Computed values

LaGa₆ (#125) by PET-MAD-S 1.6 (machine-learned potential) (remark: doubtful) => V/N 20.4 Å³ per atom
CeSF (P4/nmm), (001) surface, 13.8 Å film by DFT-HSE06 (remark: doubtful: it includes the strain energy of another functional's geometry) => specific surface energy -1.79 J/m^2
MgAl₂GeN₄ (#38) by DFT-PBEsol => V/N 11.2 Å³ per atom
Cd₄FeOSe₄ (#82), (100) surface plane, t_film = 13.6 Å by DFT-r2SCAN => specific surface energy 0.65 J/m^2
ZrTi₄Ir (#12), (100) surface plane, t_film = 12.1 Å by DFT-r2SCAN => average nearest-neighbour interatomic distance 2.530 Å, height difference between the highest and lowest nuclei in the film 10.97 Å, closest atom–atom distance 2.113 Å
calcite-type ferric borate, Co at the Fe position (Co(Fe)), substitution level 1/8 by PBEsol+DMFT => largest local d moment surviving at long times in the paramagnet 4.675 Bohr magnetons, largest instantaneous d-shell magnetic moment 4.708 Bohr magnetons
CaMg₂Zn₉ (#12) by DFT-PBEsol (remark: doubtful: it relaxed to a cell whose proportions differ from the given one's by over 8%) => V/N 16.2 Å³ per atom
SrMgGa₄ (#187) by DFT-PBEsol => electronic DOS in a window of about ±0.2 eV centered on the Fermi energy 0.278 states/eV per atom